Calculated properties

We ran binary-encounter-Bethe (BEB) theory on G0W0 levels//ωB97X-D3(BJ) on gaseous OAc (name: the neutral radical of the acetato ligand) (remark: not checked against measurements) and found that its electron-impact ionisation rate coefficient for Maxwellian electrons at kT = 2 eV is 5.9e-17 m³/s, its electron-impact ionisation rate coefficient for Maxwellian electrons at kT = 3 eV is 6.9e-16 m³/s, its electron-impact ionisation rate coefficient for Maxwellian electrons at kT = 5 eV is 6e-15 m³/s and its electron-impact ionisation rate coefficient for Maxwellian electrons at kT = 10 eV is 4e-14 m³/s.
When gaseous NO3 (name: the neutral radical of the nitrato ligand) is calculated with binary-encounter-Bethe (BEB) theory on Hartree-Fock orbitals with an ωB97M-V threshold (remark: not checked against measurements; its ionization threshold is unsure), the electron-impact ionisation rate coefficient for Maxwellian electrons at kT = 2 eV is 1.8e-17 m³/s.
We ran binary-encounter-Bethe (BEB) theory on G0W0 levels//ωB97X-D3(BJ) on gaseous Ru(C6H6)(chd) (name: (benzene)(1,3-cyclohexadiene)ruthenium) (remark: not checked against measurements) and found that its electron-impact ionisation rate coefficient for Maxwellian electrons at kT = 2 eV is 2.9e-15 m³/s, its electron-impact ionisation rate coefficient for Maxwellian electrons at kT = 3 eV is 1.5e-14 m³/s, its electron-impact ionisation rate coefficient for Maxwellian electrons at kT = 5 eV is 7.4e-14 m³/s and its electron-impact ionisation rate coefficient for Maxwellian electrons at kT = 10 eV is 3.2e-13 m³/s.
When gaseous SOF2 (name: thionyl fluoride) is calculated with binary-encounter-Bethe (BEB) theory on G0W0 levels//ωB97X-D3(BJ) (remark: not checked against measurements), the electron-impact ionisation rate coefficient for Maxwellian electrons at kT = 2 eV is 2.7e-17 m³/s, the electron-impact ionisation rate coefficient for Maxwellian electrons at kT = 3 eV is 3.7e-16 m³/s, the electron-impact ionisation rate coefficient for Maxwellian electrons at kT = 5 eV is 3.8e-15 m³/s and the electron-impact ionisation rate coefficient for Maxwellian electrons at kT = 10 eV is 2.8e-14 m³/s.
When gaseous GeEt (name: ethylgermanium) is calculated with binary-encounter-Bethe (BEB) theory on G0W0 levels//ωB97X-D3(BJ) (remark: not checked against measurements), the electron-impact ionisation rate coefficient for Maxwellian electrons at kT = 2 eV is 1e-15 m³/s, the electron-impact ionisation rate coefficient for Maxwellian electrons at kT = 3 eV is 5.3e-15 m³/s, the electron-impact ionisation rate coefficient for Maxwellian electrons at kT = 5 eV is 2.4e-14 m³/s and the electron-impact ionisation rate coefficient for Maxwellian electrons at kT = 10 eV is 9.5e-14 m³/s.
When gaseous SiH(NEt2) (name: (diethylamido)hydridosilicon) is calculated with binary-encounter-Bethe (BEB) theory on G0W0 levels//ωB97X-D3(BJ) (remark: not checked against measurements), the electron-impact ionisation rate coefficient for Maxwellian electrons at kT = 2 eV is 7.2e-16 m³/s, the electron-impact ionisation rate coefficient for Maxwellian electrons at kT = 3 eV is 4.9e-15 m³/s, the electron-impact ionisation rate coefficient for Maxwellian electrons at kT = 5 eV is 2.8e-14 m³/s and the electron-impact ionisation rate coefficient for Maxwellian electrons at kT = 10 eV is 1.4e-13 m³/s.
We ran binary-encounter-Bethe (BEB) theory on G0W0 levels//ωB97X-D3(BJ) on gaseous MoO(acac) (name: (acetylacetonato)oxomolybdenum) (remark: not checked against measurements; a ground state's spin is unsure) and found that its electron-impact ionisation rate coefficient for Maxwellian electrons at kT = 2 eV is 1.6e-15 m³/s, its electron-impact ionisation rate coefficient for Maxwellian electrons at kT = 3 eV is 8e-15 m³/s, its electron-impact ionisation rate coefficient for Maxwellian electrons at kT = 5 eV is 3.9e-14 m³/s and its electron-impact ionisation rate coefficient for Maxwellian electrons at kT = 10 eV is 1.7e-13 m³/s.
We ran binary-encounter-Bethe (BEB) theory on G0W0 levels//ωB97X-D3(BJ) on gaseous Sc(OH)2 (name: dihydroxoscandium) (remark: not checked against measurements) and found that its electron-impact ionisation rate coefficient for Maxwellian electrons at kT = 2 eV is 1.1e-15 m³/s, its electron-impact ionisation rate coefficient for Maxwellian electrons at kT = 3 eV is 4.8e-15 m³/s, its electron-impact ionisation rate coefficient for Maxwellian electrons at kT = 5 eV is 1.9e-14 m³/s and its electron-impact ionisation rate coefficient for Maxwellian electrons at kT = 10 eV is 7.3e-14 m³/s.
We ran binary-encounter-Bethe (BEB) theory on G0W0 levels//ωB97X-D3(BJ) on gaseous CoCl2(thf) (name: dichloro(tetrahydrofuran)cobalt) (remark: not checked against measurements) and found that its electron-impact ionisation rate coefficient for Maxwellian electrons at kT = 2 eV is 4.2e-16 m³/s, its electron-impact ionisation rate coefficient for Maxwellian electrons at kT = 3 eV is 3.7e-15 m³/s, its electron-impact ionisation rate coefficient for Maxwellian electrons at kT = 5 eV is 2.6e-14 m³/s and its electron-impact ionisation rate coefficient for Maxwellian electrons at kT = 10 eV is 1.4e-13 m³/s.
When gaseous NO2 (name: nitrogen dioxide) is calculated with binary-encounter-Bethe (BEB) theory on Hartree-Fock orbitals with an ωB97M-V threshold (remark: not checked against measurements), the electron-impact ionisation rate coefficient for Maxwellian electrons at kT = 2 eV is 2.2e-17 m³/s, the electron-impact ionisation rate coefficient for Maxwellian electrons at kT = 3 eV is 2.6e-16 m³/s and the electron-impact ionisation rate coefficient for Maxwellian electrons at kT = 5 eV is 2.4e-15 m³/s.
We ran binary-encounter-Bethe (BEB) theory on G0W0 levels//ωB97X-D3(BJ) on gaseous YCl2I (name: dichloroiodoyttrium) (remark: not checked against measurements) and found that its electron-impact ionisation rate coefficient for Maxwellian electrons at kT = 2 eV is 5.9e-16 m³/s, its electron-impact ionisation rate coefficient for Maxwellian electrons at kT = 3 eV is 4.8e-15 m³/s, its electron-impact ionisation rate coefficient for Maxwellian electrons at kT = 5 eV is 2.9e-14 m³/s and its electron-impact ionisation rate coefficient for Maxwellian electrons at kT = 10 eV is 1.4e-13 m³/s.
When gaseous AlH3(py) (name: trihydrido(pyridine)aluminium) is calculated with binary-encounter-Bethe (BEB) theory on G0W0 levels//ωB97X-D3(BJ) (remark: not checked against measurements), the electron-impact ionisation rate coefficient for Maxwellian electrons at kT = 2 eV is 5.5e-16 m³/s, the electron-impact ionisation rate coefficient for Maxwellian electrons at kT = 3 eV is 4.3e-15 m³/s, the electron-impact ionisation rate coefficient for Maxwellian electrons at kT = 5 eV is 2.6e-14 m³/s and the electron-impact ionisation rate coefficient for Maxwellian electrons at kT = 10 eV is 1.3e-13 m³/s.
When gaseous RhMe(CO)4 (name: tetracarbonyl(methyl)rhodium) is calculated with binary-encounter-Bethe (BEB) theory on G0W0 levels//ωB97X-D3(BJ) (remark: not checked against measurements), the electron-impact ionisation rate coefficient for Maxwellian electrons at kT = 2 eV is 5.9e-16 m³/s, the electron-impact ionisation rate coefficient for Maxwellian electrons at kT = 3 eV is 4.2e-15 m³/s, the electron-impact ionisation rate coefficient for Maxwellian electrons at kT = 5 eV is 2.6e-14 m³/s and the electron-impact ionisation rate coefficient for Maxwellian electrons at kT = 10 eV is 1.3e-13 m³/s.
When gaseous SbMe2(NiPr2) (name: (diisopropylamido)dimethylantimony) is calculated with binary-encounter-Bethe (BEB) theory on G0W0 levels//ωB97X-D3(BJ) (remark: not checked against measurements), the electron-impact ionisation rate coefficient for Maxwellian electrons at kT = 2 eV is 1.2e-15 m³/s, the electron-impact ionisation rate coefficient for Maxwellian electrons at kT = 3 eV is 8.2e-15 m³/s, the electron-impact ionisation rate coefficient for Maxwellian electrons at kT = 5 eV is 4.8e-14 m³/s and the electron-impact ionisation rate coefficient for Maxwellian electrons at kT = 10 eV is 2.4e-13 m³/s.
When gaseous HfFCl2 (name: dichlorofluorohafnium) is calculated with binary-encounter-Bethe (BEB) theory on G0W0 levels//ωB97X-D3(BJ) (remark: not checked against measurements), the electron-impact ionisation rate coefficient for Maxwellian electrons at kT = 2 eV is 3.7e-16 m³/s, the electron-impact ionisation rate coefficient for Maxwellian electrons at kT = 3 eV is 2.7e-15 m³/s, the electron-impact ionisation rate coefficient for Maxwellian electrons at kT = 5 eV is 1.7e-14 m³/s and the electron-impact ionisation rate coefficient for Maxwellian electrons at kT = 10 eV is 8.6e-14 m³/s.
We ran binary-encounter-Bethe (BEB) theory on G0W0 levels//ωB97X-D3(BJ) on gaseous Zr(NCO)4 (name: tetrakis(isocyanato)zirconium) (remark: not checked against measurements) and found that its electron-impact ionisation rate coefficient for Maxwellian electrons at kT = 2 eV is 2.5e-16 m³/s, its electron-impact ionisation rate coefficient for Maxwellian electrons at kT = 3 eV is 2.6e-15 m³/s, its electron-impact ionisation rate coefficient for Maxwellian electrons at kT = 5 eV is 2e-14 m³/s and its electron-impact ionisation rate coefficient for Maxwellian electrons at kT = 10 eV is 1.2e-13 m³/s.